{"formula": "Al8Cu2MoNb", "sg": "No. 149", "case": "Mo_{Cu}^{0} (next to 9 Al and 3 Mo), 36-atom host supercell, chemical potentials taken from the elemental phases", "xc": "GGA-PBEsol", "defect formation energy [eV]": -1.08}